{"compound": "Al7Sb5As2", "space_group": "R3m", "method": "r2SCAN meta-GGA", "volume per atom [Å³ per atom]": 27.6}
{"compound": "NiN4H6O4", "space_group": "C2/m", "system": "at 2 GPa", "method": "r2SCAN+rVV10", "remark": "doubtful", "electron effective mass m* [m_0]": 1.69}
{"compound": "Cs2NaNbOF5", "space_group": "I4mm", "system": "+1% uniaxial strain along [110], other dimensions held", "method": "GGA-PBEsol", "electronic DOS in a window of about ±0.2 eV centered on the Fermi energy [states/eV per atom]": 0.540, "strain energy [meV per atom]": -0.620, "uniaxial stress (tension positive) [GPa]": 0.635}
{"compound": "CuSr2O2Cl2", "space_group": "I4/mmm", "method": "rev-vdW-DF2", "formation energy per atom [eV/atom]": -2.32}
{"compound": "Sn3ZnO4", "space_group": "P4mm", "method": "rev-vdW-DF2", "formation energy per atom [eV/atom]": -1.36}
{"compound": "Ir2PdPtFe6", "space_group": "P4mm", "method": "DFT-LDA", "remark": "not the ground state", "magnetic moment [μB per atom]": 1.39}
{"compound": "HfSnK2Se4", "space_group": "Cmmm", "system": "P2/m order with 62% unlike pairs", "method": "GGA-PBEsol", "volume per atom [Å³ per atom]": 27.0}
{"compound": "Bi5As4Te", "space_group": "Immm", "system": "at 2 GPa", "method": "r2SCAN meta-GGA", "electronic DOS in a window of about ±0.2 eV centered on the Fermi energy [states/eV per atom]": 0.348}